Calculated properties

HSE06 gives TiTaRuCo3 (R3m) a calculated energy gap of 0.00 eV.